* SrZnO2 (P3121): HISS B_0 108 GPa
* lanthanum indium silver sulfide (LaIn₄AgS₈) (R3m): PET-OMAD-S (machine-learned potential) B_0 63 GPa
* strontium copper ruthenium germanide (SrCuRuGe₂) (I-4m2): MACE-MPA-0 (machine-learned potential) B_0 65 GPa
* Co₂RhNi₃Cd₆ intermetallic (Immm): SevenNet-l3i5 (machine-learned potential) B_0 129 GPa
* titanium manganese germanide (Ti₇MnGe₄) (C2/m): PET-OMat-S (machine-learned potential) B_0 141 GPa
* NiAl4Si (P4/mmm): PET-OMat-S (machine-learned potential) B_0 92 GPa
* half-Heusler ZrPdGe: LDA B_0 154 GPa
* lanthanum platinum arsenide (LaPtAs) (P-6m2): PBEsol B_0 113 GPa